Formula & Symmetry & System & Functional & Remark & Result \\
\hline
TbPd2Ge2 & I4/mmm & neutral Tb vacancy, Tb-rich & r²SCAN & - & unrelaxed formation energy 4.35 eV; change of net moment without 4f moments 0.0 μB \\
orthorhombic BaNd$_{2}$NiO$_{5}$ & Immm & (010) surface plane, outermost layer 2 O, subsurface BaNd$_{2}$NiO & r2SCAN+U & - & surface energy 0.89 J/m2 \\
orthorhombic Cs$_{2}$Te$_{2}$ & Pbam & (100) surface plane, outermost layer Cs, subsurface Te, from the bulk band edges & r2SCAN+rVV10 & - & electron affinity 1.01 eV \\
γ-Ge3N4 & Fd-3m & interstitial Ge & HSE06 & further charges may be stable & transition level above valence band (+4/+2) 1.53 eV; transition level below conduction band (+4/+2) 1.91 eV; transition level above valence band (+2/0) 2.78 eV; transition level below conduction band (+2/0) 0.66 eV \\